Computed values

[r²SCAN] SiO2 in I41/amd, (100) face, 5.3-Å-thick slab: ⟨dNN⟩ = 1.679 Å, slab thickness between the outermost nuclei = 4.072 Å, minimum interatomic distance = 1.620 Å
[GGA-PBE] LiSi2N3, film with its surfaces parallel to the (110) planes, around 9 Å in thickness, indices relative to the ordered structure's axes, outermost Li exchanged for Ag: valence band maximum below the vacuum level = 4.66 eV
[DFT-LDA] Au in Fm-3m, (111) surface, 14.2 Å film (remark: doubtful: it includes the strain energy of another functional's geometry): surface energy = 1.21 J m-2 [expt.: Au (Fm-3m): mean surface energy = 1.39 J/m² (at melting point)]
[GGA-PBEsol] Zn2NCl in Pna21, (010) surface, 10.9 Å film: electron affinity χ = 4.15 eV
[GGA-PBE] GaAl4P3As2 in Imm2, (100) face, 4.0-Å-thick slab: valence band maximum below the vacuum level = 5.78 eV
[GGA-PBE] calcite-type AlBO3 in R-3c, Si substituting for B, 1 in 8 (remark: doubtful): energy of substitution = 3.45 eV
[GGA-PBEsol] Ta-W compound TaW in Cmm2, (010) face, 4.6-Å-thick slab: E_vac − EF = 4.75 eV
[r²SCAN] WVO4 (tungsten vanadium oxide) in Cmmm, (100) face, 13.2-Å-thick slab (remark: not the ground state; doubtful: it includes the strain energy of another functional's geometry): surface energy = 1.12 J m-2